DFT results

tetragonal MoPd<sub>4</sub> (I4/m) by r²SCAN => real part of the dielectric function at 633 nm -2.8, absorptive part ε<sub>2</sub> of the complex permittivity for 633 nm light 62
monoclinic Ta<sub>5</sub>Ru<sub>6</sub>Sn (P2/m), 99Ru Mössbauer spectroscopy by r²SCAN => average isomer shift relative to Ru metal -0.15 mm/s
triclinic C<sub>30</sub>H<sub>40</sub>CoN<sub>6</sub> (P-1) by r²SCAN+rVV10 => N 2p PDOS per atom integrated over occupied states 3.9, occupied N 2p band center relative to the valence band maximum -5.30 eV, H 1s PDOS per atom integrated over occupied states 0.6, occupied H 1s band center relative to the valence band maximum -6.44 eV, Co 3d PDOS per atom integrated over occupied states 7.5, occupied Co 3d band center relative to the valence band maximum -1.35 eV
orthorhombic Sc<sub>5</sub>Co<sub>2</sub>Al<sub>4</sub> (Pbam) by r²SCAN => C<sub>44</sub> 69.5 GPa, C<sub>55</sub> 78.1 GPa, C<sub>66</sub> 61.8 GPa
tetragonal ordered In<sub>0.5</sub>Ga<sub>0.5</sub>Sn (P4/mmm) by r²SCAN => average QTAIM atomic volume of In 24.4 Å³, average QTAIM atomic volume of Ga 22.1 Å³, average QTAIM atomic volume of Sn 26.9 Å³
orthorhombic BiInSn<sub>2</sub>Te<sub>5</sub> (Cmc2<sub>1</sub>) by r²SCAN+rVV10 => mean atomic volume 33.8 Å^3/atom
Sr3Pt7Al2 (R-3m) by r²SCAN => ρλ product along the least favorable axis 26.8 ×10⁻¹⁶ Ω m²
trigonal Rb<sub>3</sub>LiPu<sub>2</sub>O<sub>9</sub> (P-3m1) by r²SCAN+U => computed electronic band gap 1.68 eV